Simulation summary

With HSE06 hybrid DFT, we obtain for rhombohedral AgMgF3 (R-3) an energy of formation of -2.6 eV per atom. With r2SCAN meta-GGA, we obtain for TaRe (Fd-3m) an energy of formation of -0.2 eV per atom. Calculations on cubic BeCrF3 (Pm-3m) with r2SCAN meta-GGA yield an energy of formation of -2.3 eV per atom. With r²SCAN+D4, we obtain for AuS2I (Pnnm) an energy of formation of 0.0 eV per atom. Calculations on LuZnPSe (P63mc) with r²SCAN+rVV10 yield an energy of formation of -1.3 eV per atom. With r²SCAN+U, we obtain for monoclinic Na7Mn2Cl9F2 (C2/m) an energy of formation of -2.1 eV per atom. Calculations on cubic Cs2PdHg (Fm-3m) with r2SCAN meta-GGA yield an energy of formation of 0.0 eV per atom. Calculations on triclinic CsLuHf2O6 (P-1) with r²SCAN+rVV10 yield an energy of formation of -3.5 eV per atom. With r²SCAN+rVV10, we obtain for Zr2TaTe2 (I4/mmm) an energy of formation of -0.7 eV per atom. With DFT (PBE), we obtain for monoclinic KSrUTe3 (C2/m) an energy of formation of -1.1 eV per atom. Calculations on cubic LiCoNiSi (F-43m) (no spin) with r2SCAN meta-GGA yield an energy of formation of -0.4 eV per atom. Calculations on monoclinic V2SBr4 (C2/c) with r²SCAN+U+rVV10 yield an energy of formation of -0.9 eV per atom. Calculations on rhombohedral LaYGeI2 (R3m) with BEEF-vdW yield an energy of formation of -1.3 eV per atom. Calculations on KY(SO4)2 (P-3m1) with r2SCAN meta-GGA yield an energy of formation of -2.2 eV per atom. With r2SCAN meta-GGA, we obtain for tetragonal Pb4CuO5 (P422) an energy of formation of -1.0 eV per atom. Calculations on cubic lithium tetracyanoborate (P-43m) with DFT (PBE) yield an energy of formation of 0.0 eV per atom. With r2SCAN meta-GGA, we obtain for triclinic Sr2CoRuO6 (P1) an energy of formation of -2.0 eV per atom. With r2SCAN meta-GGA, we obtain for hexagonal ZrBe2P2 (P63/mmc) an energy of formation of -0.7 eV per atom. Calculations on orthorhombic Tl2Ca2O5 (Cmcm) with r2SCAN meta-GGA yield an energy of formation of -1.9 eV per atom. Calculations on monoclinic CaNiC2 (Cc) with DFT (PBE) yield an energy of formation of -0.2 eV per atom. Calculations on cubic LiLaAu2 (Fm-3m) with r2SCAN meta-GGA yield an energy of formation of -0.7 eV per atom. With r2SCAN meta-GGA, we obtain for tetragonal KZn4As3 (P4/mmm) an energy of formation of -0.4 eV per atom. As measured, As2S3 (orpiment, P21/c) has a formation enthalpy of -96.2 kJ/mol (298.15 K). Calculations on hexagonal arsenic trisulfide (P63cm) with r²SCAN+rVV10 yield an energy of formation of -0.1 eV per atom. With DFT (PBE), we obtain for tetragonal Pb2PaO4Cl (P4/mmm) an energy of formation of -2.3 eV per atom.